Compound  Case  Method  Remark  Result
substitutional O on the N site at the 180° domain wall lying in the (10-10) plane of wurtzite AlN  zigzag IDB*, +2% biaxial strain perpendicular to c, q = +1, 93 Å² of wall per defect  PBEsol on r2SCAN+rVV10 geometries  not checked against measurements; uncorrected for its images' field, which can attract the wall  defect–wall interaction energy, with attraction counted as positive 0.113 eV; magnitude of the energy change of the defect from one domain to the other 0.000 eV
substitutional In on the Ga site at the 180° domain wall lying in the (21-30) plane of wurtzite GaN  IDB* with kinks 2.5 u.c. apart, migration step = shift of the existing kinks, q = 0, A_wall = 87 Å² per defect  LDA on r2SCAN+rVV10 geometries  not checked against measurements  defect–wall interaction energy, with attraction counted as positive 0.016 eV; magnitude of the energy change of the defect from one domain to the other 0.000 eV
Al on the Hf sublattice paired with a missing O atom at the 180° ferroelectric domain wall on (010) in polar orthorhombic (Pca2₁) HfO2  tetragonal mode preserved across the wall, polar layers in registry, q = +1, defect pair at (0, 0, 0) and (0.25, -0.25, -0.25) in the nonpolar parent cell, 3-fold coordinated O site, one pair per 53 Å² of wall  HSE06 on r2SCAN+rVV10 geometries  not checked against measurements; uncorrected for its images' field, which can attract the wall  defect–wall interaction energy, with attraction counted as positive 0.234 eV; magnitude of the energy change of the defect from one domain to the other 0.182 eV
Sc_Al–O_N pair at the 180° (10-10) domain wall in wurtzite AlN  IDB* inversion domain boundary, zigzag, net defect charge +1e, x, y, z = (0.333, 0.667, 0) and (0.333, 0.667, -0.5) in the nonpolar parent phase, one defect in every 93 Å² of boundary  LDA on r2SCAN+rVV10 geometries  not checked against measurements; uncorrected for its images' field, which can attract the wall  defect–wall interaction energy, with attraction counted as positive 0.051 eV; magnitude of the energy change of the defect from one domain to the other 0.268 eV
an interstitial Li at the 180° domain wall on (010) in polar orthorhombic (Pca21) Hf0.5Zr0.5O2  with the tetragonal pattern reversed and the polar layers in register, which is locally Pbca, cations ordered in planes that alternate along c, charge +1, defect at (0, 0, 0.5) of the non-polar parent's cell, one defect per 53 Å² of wall  r2SCAN+rVV10  not checked against measurements; uncorrected for its images' field, which can attract the wall  defect–wall interaction energy, with attraction counted as positive -0.002 eV; magnitude of the energy change of the defect from one domain to the other 0.000 eV
substitutional Ce on the Al site at the 180° domain wall lying in the (11-20) plane of wurtzite AlN  inversion domain boundary of armchair type, q = +1, areal defect density 1/(107 Å²)  LDA on r2SCAN+rVV10 geometries  not checked against measurements; uncorrected for its images' field, which can attract the wall  defect–wall interaction energy, with attraction counted as positive 0.110 eV; magnitude of the energy change of the defect from one domain to the other 0.000 eV
substitutional gadolinium at the Hf site in the 180° polarization domain wall lying on (100) in Pca2_1 HfO2  tetragonal mode preserved across the wall, polar layers in registry, charge state -1, defect at (0, 0, 0) in the nonpolar parent cell, one defect per 51 Å² of wall  LDA on r2SCAN+rVV10 geometries  not checked against measurements; the fixed cell favours places midway through a step; uncorrected for its images' field, which can attract the wall  defect–wall interaction energy, with attraction counted as positive 0.086 eV
substitutional nitrogen at the O site in the 180° polarization domain wall lying on (010) in Pca2_1 HfO2  with the tetragonal pattern reversed and the polar layers in register, which is locally Pbca, at +1% biaxial strain across the polar axis, charge -1, defect at (0.25, 0.75, 0.25) of the non-polar parent's cell, 3-fold O site, one defect per 53 Å² of wall  LDA on r2SCAN+rVV10 geometries  not checked against measurements; uncorrected for its images' field, which can attract the wall  defect–wall interaction energy, with attraction counted as positive 0.052 eV; magnitude of the energy change of the defect from one domain to the other 0.001 eV
substitutional aluminum at the Hf site in the 180° polarization domain wall lying on (100) in Pca2_1 Hf0.5Zr0.5O2  tetragonal pattern continued through the wall, zero offset of the polar layers, cation order of alternating c planes, one defect (q = -1) per 51 Å² of wall, located at (0, 0, 0) in the cell of the nonpolar parent  HSE06 on r2SCAN+rVV10 geometries  not checked against measurements; the two domains differ here, though by symmetry they shouldn't; the fixed cell favours places midway through a step; uncorrected for its images' field, which can attract the wall  defect–wall interaction energy, with attraction counted as positive -0.027 eV
Zr replacing a host Nb atom at the 180° domain wall lying in the (11-20) plane of ferroelectric LiNbO3 (R3c)  Y wall, defect charge -1, fractional position (0.5, 0.5, 0.5) in the non-polar parent's rhombohedral cell, areal density one defect per 82 Å²  LDA on r2SCAN+rVV10 geometries  not checked against measurements; uncorrected for its images' field, which can attract the wall  defect–wall interaction energy, with attraction counted as positive 0.078 eV; magnitude of the energy change of the defect from one domain to the other 0.004 eV
polar orthorhombic Pca2₁ Hf0.5Zr0.5O2 with an O vacancy at the 180° domain wall on (010)  with the tetragonal pattern kept and the polar layers in register, cations ordered in planes that alternate along c, at +1% biaxial strain across the polar axis, charge 0, defect at (0.25, 0.75, 0.25) of the non-polar parent's cell, 3-fold O site, one defect per 53 Å² of wall  LDA on r2SCAN+rVV10 geometries  not checked against measurements  defect–wall interaction energy, with attraction counted as positive 0.051 eV; magnitude of the energy change of the defect from one domain to the other 0.009 eV
substitutional yttrium at the Hf site in the 180° polarization domain wall lying on (100) in Pca2_1 HfO2  tetragonal mode preserved across the wall, polar layers in registry, charge state -1, defect at (0, 0, 0) in the nonpolar parent cell, one defect per 51 Å² of wall  r2SCAN+rVV10  not checked against measurements; the fixed cell favours places midway through a step; uncorrected for its images' field, which can attract the wall  defect–wall interaction energy, with attraction counted as positive 0.078 eV
substitutional Sc on the Al site at the 180° domain wall lying in the (10-10) plane of wurtzite AlN  zigzag IDB*, +4% biaxial strain perpendicular to c, q = 0, 94 Å² of wall per defect  LDA on r2SCAN+rVV10 geometries  not checked against measurements  defect–wall interaction energy, with attraction counted as positive 0.169 eV; magnitude of the energy change of the defect from one domain to the other 0.000 eV
N in place of O at the 180° domain wall on (010) in polar orthorhombic (Pca21) ZrO2  with the tetragonal pattern reversed and the polar layers in register, which is locally Pbca, charge -1, defect at (0.25, 0.75, 0.25) of the non-polar parent's cell, 3-fold O site, one defect per 54 Å² of wall  LDA on r2SCAN+rVV10 geometries  not checked against measurements; uncorrected for its images' field, which can attract the wall  defect–wall interaction energy, with attraction counted as positive 0.043 eV; magnitude of the energy change of the defect from one domain to the other 0.001 eV
O-site vacancy defect within a 180° ferroelectric domain wall lying in the (100) plane of tetragonal PbTiO3  pseudomorphic to SrTiO3, q = +2, defect coordinates (0, 0.5, 0.5) referred to the non-polar parent structure, defect coverage of one per 65 Å² of wall  r2SCAN+rVV10  not checked against measurements; uncorrected for its images' field, which can attract the wall  defect–wall interaction energy, with attraction counted as positive 0.295 eV; magnitude of the energy change of the defect from one domain to the other 0.001 eV
Ta in place of Hf paired with N in place of O at the 180° domain wall on (010) in polar orthorhombic (Pca21) HfO2  with the tetragonal pattern reversed and the polar layers in register, which is locally Pbca, charge 0, defect at (0, 0, 0) and (0.25, -0.25, -0.25) of the non-polar parent's cell, 3-fold O site, one defect per 53 Å² of wall  LDA on r2SCAN+rVV10 geometries  not checked against measurements  defect–wall interaction energy, with attraction counted as positive -0.003 eV; magnitude of the energy change of the defect from one domain to the other 0.385 eV
substitutional Er on the Al site at the 180° domain wall lying in the (10-10) plane of wurtzite AlN  zigzag inversion domain boundary (IDB*), charge state q = 0, one defect per 93 Å² of wall  r2SCAN+rVV10  not checked against measurements  defect–wall interaction energy, with attraction counted as positive 0.032 eV; magnitude of the energy change of the defect from one domain to the other 0.000 eV
substitutional Si on the Ga site at the 180° domain wall lying in the (10-10) plane of wurtzite GaN  zigzag inversion domain boundary (IDB*), charge state q = +1, one defect per 99 Å² of wall  HSE06 on r2SCAN+rVV10 geometries  not checked against measurements; uncorrected for its images' field, which can attract the wall  defect–wall interaction energy, with attraction counted as positive 0.179 eV; magnitude of the energy change of the defect from one domain to the other 0.000 eV
La on the Hf sublattice paired with a missing O atom at the 180° ferroelectric domain wall on (110) in polar orthorhombic (Pca2₁) HfO2  with the tetragonal pattern reversed and the polar layers in register, charge +1, defect at (0, 0, 0) and (0.25, -0.25, 0.25) of the non-polar parent's cell, 3-fold O site, one defect per 73 Å² of wall  PBEsol on r2SCAN+rVV10 geometries  not checked against measurements; the wall slides freely from some places; uncorrected for its images' field, which can attract the wall  defect–wall interaction energy, with attraction counted as positive 1.043 eV
B_Ga–Sc_Ga defect pair at the (10-10) 180° domain wall in wurtzite GaN  IDB* inversion domain boundary, zigzag, net defect charge 0e, x, y, z = (0.333, 0.667, 0) and (-0.333, 0.333, -0.5) in the nonpolar parent phase, one defect in every 99 Å² of boundary  LDA on r2SCAN+rVV10 geometries  not checked against measurements  defect–wall interaction energy, with attraction counted as positive 0.206 eV; magnitude of the energy change of the defect from one domain to the other 0.076 eV
substitutional Ge on the Al site at the 180° domain wall lying in the (21-30) plane of wurtzite AlN  IDB* with kinks 2.5 u.c. apart, migration step = shift of the existing kinks, q = +1, A_wall = 82 Å² per defect  LDA on r2SCAN+rVV10 geometries  not checked against measurements; uncorrected for its images' field, which can attract the wall  defect–wall interaction energy, with attraction counted as positive 0.009 eV; magnitude of the energy change of the defect from one domain to the other 0.000 eV
substitutional As on the N site at the 180° domain wall lying in the (21-30) plane of wurtzite GaN  IDB* with kinks 2.5 u.c. apart, migration step = shift of the existing kinks, q = 0, A_wall = 87 Å² per defect  LDA on r2SCAN+rVV10 geometries  not checked against measurements  defect–wall interaction energy, with attraction counted as positive 0.039 eV; magnitude of the energy change of the defect from one domain to the other 0.000 eV
Nb dopant on the Ti sublattice at the (100)-plane 180° domain wall in tetragonal BaTiO3  pseudomorphic to SrTiO3, q = +1, defect coordinates (0.5, 0.5, 0.5) referred to the non-polar parent structure, defect coverage of one per 65 Å² of wall  PBEsol on r2SCAN+rVV10 geometries  not checked against measurements; uncorrected for its images' field, which can attract the wall  defect–wall interaction energy, with attraction counted as positive 0.003 eV; magnitude of the energy change of the defect from one domain to the other 0.000 eV
La on the Zr sublattice paired with a missing O atom at the 180° ferroelectric domain wall on (010) in polar orthorhombic (Pca2₁) ZrO2  tetragonal mode flipped at the wall with zero polar-layer shift (local Pbca stacking), total defect charge +1, sites (0, 0, 0) and (-0.25, -0.25, -0.25) of the nonpolar prototype cell, 3-fold O site, areal pair density 1/(54 Å²)  PBEsol on r2SCAN+rVV10 geometries  not checked against measurements; the defect changes its form as the wall passes; a layer can be half reversed, so the wall's places are only nominal; uncorrected for its images' field, which can attract the wall  defect–wall interaction energy, with attraction counted as positive -0.018 eV